First-principles data

At the PBEsol on r2SCAN geometries level, Pt on Mo's site in amorphous Mo2C (mean over sites) (remark: not checked against measurements; a learned potential made the glass; some hops differ from the host atom's; sites were chosen for an easy hop of the host's atom) shows a binding energy to a neighbouring Mo vacancy (positive if they attract) of 0.46 eV and an activation energy of the vacancy hop relative to Mo's own (barrier difference less binding) of -0.53 eV.